TASK run on BaRhO6I (P312) finished: directionally averaged hole effective mass (harmonic mean) = 4.503 m0
PBEsol run on HfNb2Ta6C6 (Immm) finished: heat of formation = -0.67 eV/atom
LDA run on MnFeCoNi (I-4m2), pressurized to 6 GPa finished: electronic density of states near the Fermi level (within about 0.2 eV) = 1.339 states/eV per atom, average Fermi velocity = 2.338 10⁵ m/s, spin polarization ratio near the Fermi energy = 13.39 %, highest spin magnetic moment among all atomic sites = 1.555 Bohr magnetons, magnetocrystalline anisotropy K per atom (K > 0 for an easy axis) = 0.025 meV/atom, K_MCA (> 0 for an easy axis) = 0.412 MJ/m³
r²SCAN+D3(BJ) run on C10H8N2 (P21/c) finished: CBM effective mass = 4.40 m0
PBEsol+SOC run on BaYMn4P4 (P4/mmm), pressurized to 3 GPa finished: electronic density of states near the Fermi level (within about 0.2 eV) = 0.744 states/eV per atom, highest spin magnetic moment among all atomic sites = 1.318 Bohr magnetons, largest absolute orbital contribution to an atom's magnetic moment = 0.014 Bohr magnetons
PET-OMat-S (machine-learned potential) run on Ti2MnNi2CoAl2 (P-4m2) finished: heat of formation = -0.54 eV/atom
optPBE-vdW run on YNi2 (Fd-3m) (remark: without LO-TO splitting) finished: highest-frequency Γ mode without LO–TO splitting = 245 cm-1
SCAN run on VFe2Al (Fm-3m), biaxially strained by -0.5% in the (001) plane finished: strain-induced change in total energy = 1.091 meV/atom, direction-averaged in-plane stress σip (positive for tension) = -2.943 GPa